Simulation summary

formula, space group, method, g(EF) [per eV per atom]
RhPt3, P4/mmm, r²SCAN, 1.19
CaAgIn, P-62m, r²SCAN, 0.53
Sc7C5, C2/m, r²SCAN, 0.40
VMoRh, P4/nmm, r²SCAN, 0.54
CaLaFe2Ge4, P1, r²SCAN, 0.44
ScHf2Sb, Cmcm, r²SCAN, 0.76
Pd12PtAu3, P4/mmm, r²SCAN, 1.10
Mn3SbTe3, P63/m, r²SCAN+rVV10, 0.34
MgRhCuIn, F-43m, r²SCAN, 0.41
MgAuZnGa, R3m, r²SCAN, 0.26
Y6BiP3S2, C2/m, r²SCAN, 0.29
Sc4Ag2ZnGa, R-3m, r²SCAN, 0.64
BaIr2Al9, P6/mmm, r²SCAN, 0.13
Y2HfP3, I4/mmm, r²SCAN, 0.24
Mg3MnNi2, Fd-3m, r²SCAN, 0.55
Y2Pt3ZnAl4, P-4m2, r²SCAN, 0.58
Ag3Zn5, Cmmm, r²SCAN, 0.21
VB3, C2/m, r²SCAN, 0.18
TaSe2, C2/m, r²SCAN+rVV10, 0.40
Dy4RhCd, F-43m, r²SCAN, 0.74
FeIrCuGa, F-43m, r²SCAN, 0.50
LiSnN, C2/m, r²SCAN+rVV10, 0.034
La5YP6, C2/m, r²SCAN+rVV10, 0.024
Y3FeTe, P21/m, r²SCAN+rVV10, 0.72
Ca3InO, P63/mmc, r²SCAN, 0.35
Ca5Mg2Ga, Pbam, r²SCAN, 0.74
LuAg6O8Cl, Fm-3m, r²SCAN, 0.58
Y6RuIn3, P21/m, r²SCAN, 0.52
ScCo2GaC, Cmcm, r²SCAN, 0.59
Sc3Mn2Co7, R-3m, r²SCAN, 0.78
Ga27As25N2, R3m, r²SCAN, 0.003
Sr2LaN2, R-3m, r²SCAN+rVV10, 0.17